Q: What does r2SCAN+rVV10 with HSE06 band edges give for Y(0001) bonded to LiTaO3(11−20)?
A: The φ_Bn is 0.67 eV.

Q: What does r2SCAN+rVV10 with HSE06 band edges give for a Cu(100) contact to 1L Bi2Te3 (remark: this method failed a lab check: a barrier's change between two contacts, against spectra)?
A: The φ_Bn is -0.934 eV and the φ_Bp is 1.372 eV.

Q: What does r2SCAN with HSE06 band edges give for the Tl/Cd2SeTe(001) interface (remark: this method failed a lab check: a barrier's change between two contacts on one III–V crystal; this method failed a lab check: a barrier's change between two nitrides or other such compounds on Si or Ge)?
A: The φ_Bn is 0.00 eV.

Q: What does r2SCAN with HSE06 band edges give for the Li/InGaAs2(001) interface (remark: this method failed a lab check: a barrier's change between two contacts on one III–V crystal; this method failed a lab check: a barrier's change between two nitrides or other such compounds on Si or Ge)?
A: The φ_Bn is -0.47 eV and the φ_Bp is 0.98 eV.

Q: What does r2SCAN+rVV10 with HSE06 band edges give for a Ru(10-10) contact to 1L BiOBr (remark: this method failed a lab check: a barrier's change between two contacts, against spectra)?
A: The φ_Bn is -0.537 eV.

Task: estimate the r2SCAN+rVV10 with HSE06 band edges result for monolayer BiOBr on HfN(100) (remark: this method failed a lab check: a barrier's change between two contacts, against spectra).
Answer: φ_Bn -0.99 eV

Task: estimate the r2SCAN+rVV10 with HSE06 band edges result for Cu(111) bonded to LaInO3(010).
Answer: φ_Bn 1.90 eV

Q: What does r2SCAN with HSE06 band edges give for the LaSn3/AlGaAs2(110) interface (remark: this method failed its lab check)?
A: The φ_Bn is 1.06 eV and the φ_Bp is 0.68 eV.

Q: What does r2SCAN with HSE06 band edges give for Ta2B on Ga2AsP(110) (remark: this method failed its lab check)?
A: The φ_Bn is 0.84 eV and the φ_Bp is 0.97 eV.

Task: estimate the r2SCAN with HSE06 band edges result for the TiB2/InGaAs2(110) interface (remark: this method failed a lab check: a barrier's change between two contacts on one III–V crystal; this method failed a lab check: a barrier's change between two nitrides or other such compounds on Si or Ge).
Answer: φ_Bn -0.28 eV

Q: What does r2SCAN+rVV10 with HSE06 band edges give for a Pd2Si(10-10) (P-62m) contact to BeF2(10-11) (P3121) (remark: this method failed a lab check: a barrier's change between two metals on one substrate)?
A: The φ_Bn is 3.88 eV and the φ_Bp is 7.19 eV.

Task: estimate the r2SCAN with HSE06 band edges result for the Hf5Si3/InGaAs2(001) interface (remark: this method failed its lab check).
Answer: φ_Bn 0.08 eV and φ_Bp 0.44 eV

Task: estimate the r2SCAN+rVV10 with HSE06 band edges result for a TaN(10-10) (P-6m2) contact to CsPbBr3(010) (Pnma) (remark: this method failed a lab check: a barrier's change between two metals on one substrate).
Answer: φ_Bn 1.29 eV and φ_Bp 0.18 eV

Task: estimate the r2SCAN+rVV10 with HSE06 band edges result for a TaC(100) contact to 1L Bi2Te3 (remark: this method failed a lab check: a barrier's change between two contacts, against spectra).
Answer: φ_Bn -1.045 eV and φ_Bp 1.482 eV

Q: What does r2SCAN with HSE06 band edges give for the Tm/InAlP2(001) interface (remark: this method failed a lab check: a barrier's change between two contacts on one III–V crystal; this method failed a lab check: a barrier's change between two nitrides or other such compounds on Si or Ge; 4f levels left out)?
A: The φ_Bn is 0.49 eV and the φ_Bp is 1.75 eV.

Task: estimate the r2SCAN+rVV10 with HSE06 band edges result for monolayer BiOCl on Ag(111) (remark: this method failed a lab check: a barrier's change between two contacts, against spectra).
Answer: φ_Bn -0.381 eV